Within r2SCAN + SOC, holes in Zn2NI (Pnma) is found to have a Seebeck coefficient α for a doping density of 1e+18/cm³ at 300 K of 620 μV/K, a Seebeck coefficient α for a doping density of 1e+19/cm³ at 300 K of 423 μV/K, a Seebeck coefficient α for a doping density of 1e+20/cm³ at 300 K of 239 μV/K and a Seebeck coefficient α for a doping density of 1e+21/cm³ at 300 K of 104 μV/K. Within HSE06 + SOC, hole carriers in Ca2MgSbN (P4/mmm, #123) is found to have a Seebeck coefficient α for a doping density of 1e+18/cm³ at 300 K of 95 μV/K, a Seebeck coefficient α for a doping density of 1e+19/cm³ at 300 K of 157 μV/K and a Seebeck coefficient α for a doping density of 1e+20/cm³ at 300 K of 46 μV/K.